Calculations on ScBO$_{3}$ (scandium borate) (P6$_{3}$22) with r2SCAN yield a magnetic moment of 0.00 μB/atom.
With r2SCAN, we obtain for InAuTh (P6$_{3}$mc) a magnetic moment of 0.00 μB/atom.